| compound | system | method | remark | log10 of the relative uptake rate on Cu(111) versus SiO2 at 150 °C | log10 of the relative uptake rate on Cu(111) versus SiO2 at 250 °C |
|---|---|---|---|---|---|
| bare Cu(111) versus amorphous SiO2 with 4.1 OH per nm² | initial uptake of HfCl4 after the inhibitor 1-octanethiol (100 Pa; a full layer wherever it stays), precursor at 10 Pa | transition-state theory on rev-vdW-DF2//r2SCAN+rVV10 (no better than guessing on published processes) | this method missed its lab check on sticking probabilities; first steps on ideal surfaces, not a film's selectivity; one patch of a glass that a learned potential made; the slab has a lower form; this approach missed its lab check on selectivity; uptake on Cu(111) is rough | -44.3 | -36.1 |